Relaxed structures from a DFT study of Si at the Σ13 (431)[-111] symmetric tilt grain boundary in bcc W

They can include metastable forms and reference structures, such as a clean host or a free molecule. Learned potentials proposed many of the starting structures, and made any amorphous part.

A periodic cell (SiW159), relaxed in r2SCAN with the first 24 atoms held:
160
Lattice="10.9777 0 0 -4.574 9.3292 0 0 0 25.4764" pbc="T T T"
W -2.201 6.337 0.622
W 0.543 6.337 0.622
W 3.288 6.337 0.622
W 6.032 6.337 0.622
W -2.967 8.929 0.946
W -0.223 8.929 0.946
W 2.522 8.929 0.946
W 5.266 8.929 0.946
W 0.808 2.216 1.756
W 3.553 2.216 1.756
W 6.297 2.216 1.756
W 9.042 2.216 1.756
W -1.479 6.88 23.72
W 1.266 6.88 23.72
W 4.01 6.88 23.72
W 6.755 6.88 23.72
W -0.68 4.264 24.531
W 2.065 4.264 24.531
W 4.809 4.264 24.531
W 7.553 4.264 24.531
W 0.086 1.672 24.854
W 2.83 1.672 24.854
W 5.575 1.672 24.854
W 8.319 1.672 24.854
W -0.281 4.638 2.373
W 2.463 4.637 2.375
W 5.207 4.637 2.374
W 7.953 4.637 2.375
W -1.178 7.195 2.98
W 1.566 7.195 2.981
W 4.31 7.196 2.981
W 7.054 7.196 2.979
W 2.525 0.351 3.517
W 5.27 0.351 3.519
W 8.013 0.351 3.519
W 10.759 0.351 3.519
W -1.146 2.868 4.225
W 1.596 2.869 4.228
W 4.341 2.869 4.228
W 7.085 2.868 4.226
W -2.075 5.389 4.836
W 0.669 5.391 4.843
W 3.413 5.39 4.842
W 6.155 5.391 4.842
W -2.996 7.9 5.444
W -0.251 7.902 5.446
W 2.492 7.901 5.447
W 5.234 7.901 5.444
W 0.683 1.074 6.045
W 3.426 1.075 6.045
W 6.17 1.075 6.048
W 8.913 1.073 6.046
W -0.247 3.605 6.716
W 2.495 3.608 6.716
W 5.237 3.605 6.717
W 7.986 3.607 6.711
W -1.143 6.106 7.317
W 1.598 6.109 7.324
W 4.331 6.112 7.335
W 7.086 6.106 7.314
W -2.065 8.618 7.916
W 0.679 8.618 7.925
W 3.419 8.62 7.92
W 6.164 8.619 7.917
W 1.587 1.806 8.532
W 4.324 1.815 8.531
W 7.069 1.811 8.53
W 9.811 1.808 8.527
W -2.091 4.325 9.236
W 0.651 4.327 9.245
W 6.141 4.326 9.238
W 3.393 4.334 9.253
W -2.968 6.806 9.766
W -0.22 6.808 9.784
W 2.491 6.823 9.834
W 5.269 6.814 9.776
W 0.717 0.045 10.371
W 3.466 0.029 10.383
W 6.204 0.048 10.384
W 8.948 0.041 10.379
W -0.365 2.459 10.989
W 2.378 2.462 10.982
W 5.121 2.454 10.997
W 7.871 2.461 10.993
W -1.172 5.076 11.815
W 4.319 5.084 11.815
W 7.051 5.061 11.803
W 1.566 5.099 11.885
W -1.941 7.664 12.098
Si 0.81 7.706 12.058
W 3.56 7.696 12.127
W 6.307 7.661 12.116
W 3.12 2.988 13.35
W 0.376 2.983 13.361
W 5.868 3.004 13.361
W 8.619 2.994 13.361
W 3.915 0.377 13.608
W 6.655 0.416 13.613
W 1.143 0.392 13.677
W 9.393 0.399 13.693
W 0.153 7.112 14.392
W -2.608 7.11 14.476
W 2.88 7.106 14.486
W 5.61 7.105 14.492
W -1.536 4.694 15.1
W 1.2 4.699 15.084
W 3.949 4.682 15.098
W 6.696 4.696 15.104
W -0.641 2.137 15.71
W 2.109 2.121 15.694
W 4.848 2.122 15.692
W 7.59 2.132 15.706
W -4.342 8.975 16.243
W -1.589 8.966 16.218
W 1.141 8.968 16.209
W 3.887 8.98 16.236
W -0.665 6.462 16.928
W 2.068 6.46 16.941
W 4.81 6.46 16.947
W 7.563 6.464 16.944
W 0.251 3.942 17.558
W 2.992 3.939 17.554
W 5.739 3.939 17.56
W 8.484 3.945 17.561
W 1.174 1.427 18.159
W 3.915 1.425 18.155
W 6.655 1.426 18.157
W 9.402 1.431 18.162
W -2.508 8.257 18.76
W 0.234 8.257 18.753
W 2.976 8.258 18.76
W 5.721 8.258 18.763
W -1.582 5.73 19.428
W 1.162 5.729 19.428
W 3.906 5.727 19.432
W 6.65 5.728 19.433
W -0.689 3.228 20.033
W 2.056 3.227 20.032
W 4.799 3.227 20.032
W 7.544 3.228 20.034
W 0.231 0.717 20.637
W 2.976 0.716 20.635
W 5.719 0.716 20.635
W 8.463 0.717 20.638
W -3.419 7.527 21.249
W -0.675 7.526 21.248
W 2.068 7.527 21.248
W 4.813 7.527 21.249
W 0.252 5.011 21.957
W 2.995 5.01 21.959
W 5.74 5.011 21.96
W 8.485 5.011 21.959
W 1.119 2.526 22.496
W 3.863 2.525 22.495
W 6.607 2.527 22.496
W 9.352 2.527 22.496
W -2.558 9.299 23.103
W 0.187 9.298 23.102
W 2.93 9.299 23.102
W 5.675 9.298 23.104

A periodic cell (SiW160), relaxed in r2SCAN with the first 24 atoms held:
161
Lattice="10.9777 0 0 -4.574 9.3292 0 0 0 25.4764" pbc="T T T"
W -2.201 6.337 0.622
W 0.543 6.337 0.622
W 3.288 6.337 0.622
W 6.032 6.337 0.622
W -2.967 8.929 0.946
W -0.223 8.929 0.946
W 2.522 8.929 0.946
W 5.266 8.929 0.946
W 0.808 2.216 1.756
W 3.553 2.216 1.756
W 6.297 2.216 1.756
W 9.042 2.216 1.756
W -1.479 6.88 23.72
W 1.266 6.88 23.72
W 4.01 6.88 23.72
W 6.755 6.88 23.72
W -0.68 4.264 24.531
W 2.065 4.264 24.531
W 4.809 4.264 24.531
W 7.553 4.264 24.531
W 0.086 1.672 24.854
W 2.83 1.672 24.854
W 5.575 1.672 24.854
W 8.319 1.672 24.854
W -0.279 4.622 2.353
W 2.467 4.622 2.354
W 5.211 4.621 2.356
W 7.954 4.622 2.357
W -1.182 7.173 2.964
W 1.563 7.173 2.964
W 4.308 7.172 2.965
W 7.051 7.172 2.965
W 2.522 0.323 3.499
W 5.266 0.323 3.499
W 8.009 0.323 3.499
W 10.754 0.322 3.498
W -1.15 2.827 4.2
W 1.598 2.829 4.199
W 4.343 2.83 4.204
W 7.085 2.83 4.206
W -2.084 5.347 4.804
W 0.663 5.347 4.801
W 3.412 5.345 4.806
W 6.155 5.346 4.811
W -3.003 7.855 5.415
W -0.257 7.854 5.414
W 2.49 7.856 5.412
W 5.233 7.854 5.416
W 0.675 1.012 6.015
W 3.424 1.016 6.018
W 6.166 1.018 6.022
W 8.906 1.015 6.02
W -0.267 3.529 6.648
W 2.496 3.532 6.66
W 5.241 3.535 6.673
W 7.976 3.536 6.677
W 1.593 6.04 7.249
W -1.159 6.042 7.265
W 4.345 6.038 7.268
W 7.083 6.04 7.278
W -2.074 8.544 7.888
W 0.673 8.548 7.886
W 6.156 8.549 7.891
W 3.417 8.554 7.89
W 1.575 1.706 8.492
W 4.326 1.718 8.51
W 7.065 1.725 8.516
W 9.801 1.719 8.509
W 0.609 4.191 9.058
W 3.414 4.218 9.131
W 6.148 4.235 9.182
W 8.866 4.23 9.181
W -2.973 6.739 9.735
W -0.233 6.731 9.703
W 2.527 6.739 9.679
W 5.269 6.737 9.727
W -3.868 9.269 10.374
W -1.1 9.256 10.374
W 1.632 9.257 10.395
W 4.363 9.272 10.386
W -0.368 2.346 10.995
W 2.398 2.314 10.966
W 5.139 2.356 10.983
W 7.871 2.369 10.998
W 1.468 4.828 11.326
W 4.335 4.946 11.618
W -1.21 4.979 11.668
W 7.052 4.999 11.715
W 0.837 7.516 12.132
W 3.576 7.501 12.117
W -1.901 7.573 12.125
W 6.31 7.575 12.126
W 3.11 3.085 13.345
W 5.87 3.058 13.349
Si 2.324 5.556 13.325
W 8.63 3.062 13.354
W 0.397 3.151 13.351
W 1.167 0.496 13.612
W 3.905 0.463 13.63
W 6.651 0.48 13.641
W 9.412 0.486 13.631
W -2.612 7.207 14.534
W 0.135 7.205 14.567
W 5.64 7.237 14.556
W 2.933 7.385 14.686
W -1.539 4.776 15.128
W 6.7 4.779 15.114
W 3.986 4.785 15.176
W 1.176 4.75 15.315
W -0.634 2.208 15.71
W 2.109 2.192 15.716
W 4.846 2.204 15.703
W 7.592 2.223 15.713
W -4.338 9.065 16.263
W -1.603 9.057 16.26
W 1.127 9.081 16.286
W 3.91 9.114 16.325
W -0.683 6.537 17.012
W 4.827 6.55 17.013
W 7.561 6.534 16.987
W 2.076 6.55 17.064
W 0.239 3.996 17.627
W 3.014 4 17.609
W 5.745 4.007 17.587
W 8.481 4.008 17.585
W 1.173 1.493 18.191
W 3.914 1.497 18.185
W 6.654 1.505 18.186
W 9.41 1.506 18.195
W -2.512 8.322 18.791
W 0.229 8.326 18.8
W 2.982 8.336 18.814
W 5.73 8.324 18.799
W -1.585 5.78 19.462
W 1.162 5.776 19.477
W 3.913 5.778 19.469
W 6.654 5.779 19.46
W -0.691 3.272 20.07
W 2.06 3.269 20.063
W 4.805 3.272 20.061
W 7.545 3.276 20.06
W 0.234 0.759 20.665
W 2.976 0.758 20.662
W 5.719 0.762 20.662
W 8.464 0.762 20.666
W -3.42 7.56 21.269
W -0.677 7.561 21.269
W 2.068 7.561 21.275
W 4.815 7.562 21.272
W 0.252 5.034 21.977
W 2.998 5.033 21.975
W 5.742 5.035 21.973
W 8.484 5.035 21.975
W 1.12 2.546 22.515
W 3.865 2.548 22.513
W 6.609 2.549 22.514
W 9.353 2.549 22.515
W -2.56 9.308 23.117
W 0.183 9.309 23.117
W 2.928 9.31 23.118
W 5.674 9.309 23.118

A periodic cell (SiW159), relaxed in r2SCAN with the first 24 atoms held:
160
Lattice="10.9777 0 0 -4.574 9.3292 0 0 0 25.4764" pbc="T T T"
W -2.201 6.337 0.622
W 0.543 6.337 0.622
W 3.288 6.337 0.622
W 6.032 6.337 0.622
W -2.967 8.929 0.946
W -0.223 8.929 0.946
W 2.522 8.929 0.946
W 5.266 8.929 0.946
W 0.808 2.216 1.756
W 3.553 2.216 1.756
W 6.297 2.216 1.756
W 9.042 2.216 1.756
W -1.479 6.88 23.72
W 1.266 6.88 23.72
W 4.01 6.88 23.72
W 6.755 6.88 23.72
W -0.68 4.264 24.531
W 2.065 4.264 24.531
W 4.809 4.264 24.531
W 7.553 4.264 24.531
W 0.086 1.672 24.854
W 2.83 1.672 24.854
W 5.575 1.672 24.854
W 8.319 1.672 24.854
W -0.273 4.642 2.373
W 2.471 4.643 2.372
W 5.215 4.643 2.373
W 7.96 4.643 2.374
W -1.167 7.205 2.979
W 1.577 7.206 2.979
W 4.322 7.207 2.977
W 7.067 7.206 2.977
W 2.539 0.363 3.52
W 5.283 0.362 3.519
W 8.027 0.363 3.518
W 10.772 0.362 3.516
W -1.132 2.884 4.228
W 1.611 2.883 4.224
W 4.355 2.884 4.222
W 7.1 2.883 4.223
W -2.053 5.41 4.839
W 0.69 5.41 4.84
W 3.433 5.411 4.837
W 6.179 5.413 4.837
W -2.971 7.923 5.447
W -0.231 7.922 5.446
W 2.515 7.923 5.443
W 5.261 7.927 5.44
W 0.705 1.097 6.041
W 3.45 1.096 6.037
W 6.188 1.099 6.045
W 8.938 1.098 6.04
W -0.224 3.635 6.709
W 2.523 3.638 6.704
W 5.27 3.638 6.698
W 8.011 3.636 6.709
W -1.106 6.131 7.33
W 1.625 6.14 7.318
W 4.374 6.142 7.314
W 7.12 6.144 7.316
W 0.708 8.648 7.922
W 3.451 8.649 7.916
W -2.029 8.654 7.93
W 6.2 8.656 7.923
W 1.608 1.844 8.501
W 7.096 1.848 8.515
W 9.84 1.848 8.518
W 4.35 1.857 8.512
W -2.059 4.372 9.238
W 3.454 4.389 9.224
W 6.185 4.377 9.235
W 0.72 4.346 9.273
W -0.184 6.85 9.785
W 2.567 6.847 9.781
W -2.922 6.857 9.781
W 5.322 6.869 9.773
W 0.77 0.127 10.399
W 3.503 0.124 10.405
W 6.235 0.088 10.377
W 8.975 0.087 10.37
Si 2.338 2.6 10.833
W 5.09 2.523 10.942
W -0.379 2.511 10.965
W 7.867 2.509 10.967
W -1.12 5.105 11.841
W 4.394 5.148 11.844
W 7.116 5.117 11.836
W 1.655 5.109 11.863
W -1.904 7.712 12.124
W 0.835 7.7 12.126
W 3.576 7.713 12.115
W 6.327 7.711 12.113
W 3.069 2.83 13.252
W 0.332 2.913 13.349
W 5.819 2.926 13.326
W 8.585 2.942 13.353
W 3.866 0.32 13.748
W 6.613 0.357 13.726
W 9.347 0.357 13.726
W 1.103 0.327 13.758
W -2.648 7.056 14.48
W 0.104 7.055 14.486
W 2.843 7.05 14.47
W 5.582 7.05 14.469
W 3.882 4.601 15.025
W -1.578 4.641 15.092
W 1.16 4.631 15.072
W 6.641 4.634 15.074
W -0.68 2.095 15.717
W 2.072 2.092 15.695
W 4.804 2.093 15.698
W 7.55 2.099 15.713
W -4.378 8.93 16.256
W -1.633 8.93 16.266
W 1.117 8.931 16.256
W 3.857 8.932 16.252
W -0.707 6.417 16.948
W 2.041 6.413 16.938
W 4.776 6.415 16.932
W 7.521 6.415 16.945
W 2.962 3.905 17.544
W 5.699 3.91 17.549
W 0.219 3.905 17.559
W 8.447 3.908 17.561
W 1.141 1.399 18.169
W 3.884 1.398 18.165
W 6.627 1.399 18.166
W 9.373 1.396 18.169
W -2.539 8.225 18.771
W 0.208 8.225 18.77
W 2.951 8.224 18.767
W 5.693 8.223 18.767
W -1.607 5.701 19.435
W 1.139 5.7 19.432
W 3.881 5.7 19.429
W 6.623 5.7 19.431
W -0.711 3.207 20.037
W 2.035 3.206 20.034
W 4.777 3.207 20.034
W 7.52 3.207 20.035
W 0.21 0.697 20.642
W 2.956 0.698 20.641
W 5.699 0.698 20.641
W 8.444 0.698 20.642
W -3.435 7.51 21.252
W -0.689 7.509 21.252
W 2.056 7.509 21.252
W 4.799 7.509 21.251
W 0.238 4.997 21.963
W 2.981 4.997 21.961
W 5.725 4.997 21.962
W 8.47 4.997 21.963
W 1.107 2.515 22.497
W 3.851 2.514 22.497
W 6.595 2.515 22.497
W 9.34 2.515 22.497
W -2.566 9.292 23.104
W 0.18 9.292 23.105
W 2.923 9.292 23.105
W 5.667 9.293 23.106

A periodic cell (SiW159), relaxed in r2SCAN with the first 24 atoms held:
160
Lattice="10.9777 0 0 -4.574 9.3292 0 0 0 25.4764" pbc="T T T"
W -2.201 6.337 0.622
W 0.543 6.337 0.622
W 3.288 6.337 0.622
W 6.032 6.337 0.622
W -2.967 8.929 0.946
W -0.223 8.929 0.946
W 2.522 8.929 0.946
W 5.266 8.929 0.946
W 0.808 2.216 1.756
W 3.553 2.216 1.756
W 6.297 2.216 1.756
W 9.042 2.216 1.756
W -1.479 6.88 23.72
W 1.266 6.88 23.72
W 4.01 6.88 23.72
W 6.755 6.88 23.72
W -0.68 4.264 24.531
W 2.065 4.264 24.531
W 4.809 4.264 24.531
W 7.553 4.264 24.531
W 0.086 1.672 24.854
W 2.83 1.672 24.854
W 5.575 1.672 24.854
W 8.319 1.672 24.854
W -0.277 4.636 2.371
W 2.467 4.636 2.37
W 5.213 4.635 2.368
W 7.957 4.636 2.37
W -1.172 7.193 2.977
W 1.57 7.195 2.978
W 4.316 7.192 2.976
W 7.06 7.193 2.979
W 2.532 0.349 3.514
W 5.276 0.349 3.515
W 8.021 0.348 3.513
W 10.765 0.35 3.515
W -1.14 2.868 4.222
W 1.606 2.868 4.223
W 4.349 2.868 4.223
W 7.094 2.867 4.223
W -2.063 5.388 4.836
W 0.681 5.387 4.837
W 3.427 5.391 4.832
W 6.171 5.388 4.836
W -2.983 7.897 5.434
W -0.246 7.9 5.446
W 2.506 7.899 5.435
W 5.25 7.899 5.436
W 0.694 1.072 6.031
W 3.44 1.07 6.037
W 6.184 1.074 6.036
W 8.926 1.074 6.033
W -0.237 3.606 6.709
W 2.51 3.6 6.711
W 5.253 3.603 6.709
W 8.005 3.602 6.714
W -1.128 6.104 7.313
W 1.613 6.098 7.313
W 4.354 6.099 7.306
W 7.103 6.1 7.311
W -2.07 8.618 7.929
W 0.705 8.614 7.902
W 3.432 8.612 7.904
W 6.176 8.612 7.902
W 1.595 1.81 8.503
W 4.348 1.81 8.513
W 7.09 1.814 8.519
W 9.836 1.798 8.513
W -2.071 4.335 9.244
W 0.666 4.319 9.247
W 3.415 4.324 9.245
W 6.156 4.329 9.236
W -2.951 6.807 9.769
W -0.197 6.812 9.769
W 2.548 6.808 9.766
W 5.293 6.815 9.755
W 3.525 0.041 10.339
Si 0.818 0.064 10.29
W 9.004 0.054 10.344
W 6.242 0.046 10.361
W -0.365 2.427 10.983
W 2.366 2.401 10.976
W 5.141 2.463 10.985
W 7.874 2.469 10.979
W -1.147 5.087 11.822
W 1.591 5.077 11.813
W 4.334 5.086 11.812
W 7.072 5.128 11.844
W -1.937 7.73 12.092
W 0.833 7.678 12.107
W 3.589 7.698 12.094
W 6.334 7.776 12.08
W 3.105 2.994 13.348
W 0.36 2.982 13.355
W 5.853 2.998 13.359
W 8.591 2.994 13.358
W 1.135 0.403 13.75
W 3.874 0.411 13.679
W 6.613 0.393 13.689
W 9.354 0.407 13.705
W 5.604 7.104 14.431
W -2.631 7.111 14.472
W 0.096 7.11 14.473
W 2.857 7.111 14.471
W -1.563 4.692 15.102
W 1.18 4.694 15.099
W 3.926 4.694 15.098
W 6.67 4.697 15.1
W -0.668 2.141 15.715
W 2.081 2.137 15.712
W 4.824 2.137 15.71
W 7.568 2.137 15.712
W -4.368 8.975 16.242
W -1.616 8.976 16.25
W 1.122 8.978 16.241
W 3.871 8.972 16.242
W 2.05 6.463 16.945
W 4.797 6.463 16.946
W 7.537 6.465 16.94
W -0.692 6.463 16.95
W 0.231 3.943 17.565
W 2.975 3.944 17.563
W 5.719 3.945 17.565
W 8.463 3.945 17.566
W 1.151 1.431 18.17
W 3.897 1.431 18.168
W 6.641 1.43 18.167
W 9.384 1.43 18.17
W -2.528 8.259 18.768
W 0.219 8.26 18.77
W 2.961 8.259 18.767
W 5.707 8.258 18.769
W -1.597 5.731 19.435
W 1.149 5.73 19.436
W 3.893 5.731 19.432
W 6.638 5.73 19.436
W -0.702 3.23 20.04
W 2.043 3.23 20.039
W 4.787 3.23 20.038
W 7.531 3.23 20.04
W 0.219 0.718 20.643
W 2.964 0.718 20.642
W 5.708 0.719 20.642
W 8.452 0.718 20.642
W -3.428 7.527 21.253
W -0.684 7.528 21.252
W 2.061 7.528 21.252
W 4.805 7.527 21.252
W 0.243 5.011 21.963
W 2.988 5.011 21.963
W 5.732 5.011 21.961
W 8.477 5.011 21.963
W 1.112 2.526 22.498
W 3.857 2.526 22.499
W 6.601 2.526 22.499
W 9.346 2.526 22.499
W -2.562 9.299 23.106
W 0.182 9.299 23.106
W 2.926 9.299 23.106
W 5.671 9.298 23.105

A periodic cell (SiW159), relaxed in r2SCAN with the first 24 atoms held:
160
Lattice="10.9777 0 0 -4.574 9.3292 0 0 0 25.4764" pbc="T T T"
W -2.201 6.337 0.622
W 0.543 6.337 0.622
W 3.288 6.337 0.622
W 6.032 6.337 0.622
W -2.967 8.929 0.946
W -0.223 8.929 0.946
W 2.522 8.929 0.946
W 5.266 8.929 0.946
W 0.808 2.216 1.756
W 3.553 2.216 1.756
W 6.297 2.216 1.756
W 9.042 2.216 1.756
W -1.479 6.88 23.72
W 1.266 6.88 23.72
W 4.01 6.88 23.72
W 6.755 6.88 23.72
W -0.68 4.264 24.531
W 2.065 4.264 24.531
W 4.809 4.264 24.531
W 7.553 4.264 24.531
W 0.086 1.672 24.854
W 2.83 1.672 24.854
W 5.575 1.672 24.854
W 8.319 1.672 24.854
W -0.276 4.629 2.366
W 2.469 4.63 2.368
W 5.212 4.63 2.368
W 7.957 4.63 2.367
W -1.175 7.183 2.977
W 1.569 7.183 2.977
W 4.313 7.183 2.978
W 7.058 7.182 2.978
W 2.529 0.336 3.512
W 5.274 0.337 3.513
W 8.017 0.336 3.512
W 10.762 0.335 3.511
W -1.142 2.847 4.218
W 1.603 2.849 4.221
W 4.349 2.848 4.221
W 7.09 2.85 4.222
W -2.068 5.365 4.832
W 0.676 5.367 4.83
W 3.421 5.367 4.832
W 6.165 5.367 4.833
W -2.988 7.875 5.437
W -0.243 7.876 5.436
W 2.499 7.877 5.438
W 5.243 7.876 5.437
W 0.691 1.041 6.036
W 3.437 1.042 6.038
W 6.179 1.045 6.042
W 8.922 1.046 6.036
W -0.242 3.568 6.697
W 2.507 3.568 6.695
W 5.244 3.573 6.71
W 7.992 3.57 6.704
W -1.136 6.072 7.302
W 1.611 6.073 7.301
W 4.354 6.073 7.305
W 7.099 6.072 7.305
W -2.045 8.571 7.918
W 0.688 8.582 7.918
W 3.431 8.584 7.914
W 6.174 8.578 7.909
W 1.592 1.755 8.51
W 4.34 1.768 8.524
W 7.078 1.765 8.528
W 9.817 1.761 8.517
W -2.085 4.279 9.223
W 0.656 4.257 9.178
W 3.395 4.288 9.227
W 6.161 4.286 9.221
W -0.186 6.744 9.771
W -2.945 6.77 9.764
W 2.538 6.77 9.76
W 5.286 6.772 9.763
W 8.967 0.002 10.384
W -3.838 9.315 10.369
W -1.092 9.324 10.394
W 1.633 9.321 10.404
W -0.355 2.405 10.978
W 2.381 2.4 10.962
W 5.135 2.43 10.989
W 7.869 2.415 10.994
Si 1.574 4.908 11.631
W -1.137 5.007 11.76
W 4.336 5.045 11.753
W 7.081 5.048 11.769
W -1.888 7.605 12.124
W 0.861 7.583 12.139
W 3.589 7.629 12.122
W 6.329 7.636 12.123
W 0.365 3.024 13.346
W 3.084 3.098 13.322
W 5.859 3.035 13.358
W 8.598 3.019 13.358
W 1.143 0.446 13.644
W 3.879 0.449 13.634
W 6.618 0.422 13.653
W 9.364 0.428 13.659
W -2.639 7.169 14.508
W 0.105 7.186 14.531
W 2.859 7.18 14.524
W 5.604 7.16 14.51
W -1.546 4.745 15.101
W 1.19 4.748 15.116
W 3.936 4.746 15.111
W 6.685 4.735 15.106
W -0.653 2.171 15.695
W 2.092 2.179 15.692
W 4.824 2.179 15.688
W 7.581 2.174 15.707
W -4.36 9.025 16.247
W -1.621 9.032 16.247
W 3.872 9.024 16.25
W 1.125 9.032 16.253
W -0.694 6.505 16.968
W 2.055 6.504 16.97
W 4.804 6.5 16.968
W 7.546 6.499 16.963
W 0.239 3.98 17.551
W 2.982 3.977 17.566
W 5.725 3.975 17.565
W 8.473 3.975 17.563
W 1.158 1.468 18.164
W 3.9 1.467 18.166
W 6.644 1.467 18.165
W 9.393 1.466 18.169
W -2.523 8.294 18.773
W 0.22 8.295 18.775
W 2.966 8.293 18.773
W 5.713 8.293 18.773
W -1.592 5.754 19.442
W 1.152 5.756 19.441
W 3.897 5.755 19.442
W 6.642 5.755 19.442
W -0.697 3.252 20.04
W 2.045 3.253 20.038
W 4.791 3.252 20.039
W 7.535 3.253 20.039
W 0.224 0.741 20.644
W 2.966 0.741 20.643
W 5.711 0.74 20.644
W 8.456 0.741 20.643
W -3.427 7.545 21.255
W -0.683 7.546 21.255
W 2.062 7.545 21.256
W 4.806 7.546 21.255
W 0.247 5.024 21.962
W 2.991 5.024 21.962
W 5.736 5.024 21.963
W 8.48 5.024 21.962
W 1.115 2.539 22.5
W 3.859 2.538 22.5
W 6.604 2.538 22.501
W 9.348 2.539 22.5
W -2.563 9.305 23.107
W 0.181 9.305 23.107
W 2.926 9.305 23.108
W 5.67 9.305 23.106

A periodic cell (SiW159), relaxed in r2SCAN with the first 24 atoms held:
160
Lattice="10.9777 0 0 -4.574 9.3292 0 0 0 25.4764" pbc="T T T"
W -2.201 6.337 0.622
W 0.543 6.337 0.622
W 3.288 6.337 0.622
W 6.032 6.337 0.622
W -2.967 8.929 0.946
W -0.223 8.929 0.946
W 2.522 8.929 0.946
W 5.266 8.929 0.946
W 0.808 2.216 1.756
W 3.553 2.216 1.756
W 6.297 2.216 1.756
W 9.042 2.216 1.756
W -1.479 6.88 23.72
W 1.266 6.88 23.72
W 4.01 6.88 23.72
W 6.755 6.88 23.72
W -0.68 4.264 24.531
W 2.065 4.264 24.531
W 4.809 4.264 24.531
W 7.553 4.264 24.531
W 0.086 1.672 24.854
W 2.83 1.672 24.854
W 5.575 1.672 24.854
W 8.319 1.672 24.854
W -0.279 4.635 2.372
W 2.465 4.636 2.375
W 5.211 4.635 2.372
W 7.954 4.637 2.372
W -1.174 7.193 2.979
W 1.57 7.192 2.981
W 4.314 7.193 2.978
W 7.058 7.192 2.978
W 2.528 0.349 3.515
W 5.274 0.349 3.515
W 8.018 0.349 3.518
W 10.761 0.349 3.519
W -1.14 2.868 4.223
W 1.604 2.866 4.227
W 4.345 2.866 4.224
W 7.093 2.864 4.225
W -2.069 5.386 4.834
W 0.676 5.387 4.837
W 3.422 5.386 4.835
W 6.156 5.388 4.845
W -2.991 7.896 5.437
W -0.247 7.897 5.434
W 2.501 7.895 5.439
W 5.246 7.896 5.435
W 0.688 1.067 6.04
W 3.439 1.065 6.044
W 6.175 1.074 6.036
W 8.922 1.064 6.045
W -0.242 3.594 6.704
W 2.503 3.6 6.707
W 5.251 3.597 6.704
W 7.994 3.596 6.706
W -1.139 6.098 7.304
W 1.606 6.099 7.304
W 4.333 6.109 7.341
W 7.098 6.099 7.307
W -2.06 8.613 7.906
W 0.704 8.597 7.919
W 3.435 8.627 7.901
W 6.177 8.607 7.912
W 1.593 1.796 8.521
W 4.334 1.805 8.518
W 7.081 1.805 8.519
W 9.836 1.812 8.524
W -2.077 4.313 9.228
W 0.686 4.336 9.239
W 3.414 4.304 9.233
W 6.157 4.318 9.227
W -2.948 6.799 9.759
W -0.216 6.794 9.751
Si 2.52 6.779 9.764
W 5.281 6.8 9.766
W 0.738 0.025 10.371
W 3.481 0.021 10.362
W 6.223 0.041 10.351
W 8.961 0.024 10.357
W -0.366 2.427 10.986
W 2.395 2.433 10.984
W 5.134 2.437 10.988
W 7.877 2.449 10.986
W 4.316 5.049 11.742
W 1.585 5.027 11.788
W -1.156 5.059 11.791
W 7.081 5.056 11.789
W -1.911 7.65 12.106
W 0.877 7.619 12.06
W 3.584 7.64 12.094
W 6.321 7.65 12.111
W 0.373 2.988 13.358
W 3.118 2.989 13.356
W 5.859 3.011 13.354
W 8.607 2.998 13.358
W 1.142 0.395 13.678
W 3.898 0.387 13.655
W 6.636 0.404 13.662
W 9.375 0.395 13.667
W -2.628 7.116 14.486
W 0.121 7.12 14.462
W 2.866 7.121 14.473
W 5.599 7.115 14.487
W -1.547 4.699 15.101
W 1.196 4.703 15.094
W 3.939 4.699 15.099
W 6.686 4.702 15.107
W -0.652 2.14 15.708
W 2.096 2.137 15.704
W 4.839 2.137 15.703
W 7.581 2.138 15.703
W -4.356 8.984 16.241
W -1.607 8.982 16.238
W 1.135 8.982 16.232
W 3.877 8.984 16.24
W -0.681 6.468 16.946
W 2.058 6.467 16.949
W 4.805 6.468 16.953
W 7.551 6.468 16.953
W 0.242 3.947 17.56
W 2.985 3.948 17.559
W 5.73 3.946 17.563
W 8.475 3.947 17.564
W 1.162 1.435 18.165
W 3.907 1.434 18.164
W 6.649 1.434 18.163
W 9.394 1.436 18.166
W -2.518 8.265 18.766
W 0.226 8.265 18.765
W 2.969 8.264 18.765
W 5.715 8.265 18.767
W -1.588 5.734 19.435
W 1.156 5.733 19.434
W 3.9 5.733 19.436
W 6.645 5.733 19.437
W -0.695 3.233 20.037
W 2.049 3.232 20.037
W 4.793 3.232 20.037
W 7.538 3.233 20.038
W 0.225 0.721 20.641
W 2.97 0.722 20.64
W 5.715 0.721 20.64
W 8.458 0.722 20.64
W -3.424 7.53 21.252
W -0.679 7.53 21.252
W 2.065 7.53 21.252
W 4.809 7.53 21.252
W 0.248 5.013 21.961
W 2.992 5.013 21.961
W 5.736 5.013 21.962
W 8.481 5.013 21.962
W 1.116 2.528 22.498
W 3.86 2.528 22.498
W 6.604 2.528 22.498
W 9.349 2.528 22.498
W -2.56 9.3 23.105
W 0.184 9.3 23.105
W 2.928 9.299 23.105
W 5.672 9.3 23.105
